DFT results

crystal; space group; theory; length of lattice vector a [angstrom]; unit-cell edge length b [angstrom]; cell length c [angstrom]; ρ_calc [g cm⁻³]; mean nearest-neighbor separation [angstrom]; shortest O nearest-neighbour distance [angstrom]
BaCaTi2O6; Imm2; DFT (PBEsol); 5.559; 7.802; 5.648; 5.005; 2.020; 1.861